Computed values

r²SCANh gives Ti₂Sn (space group P-62m) a calculated band gap of 0.00 eV.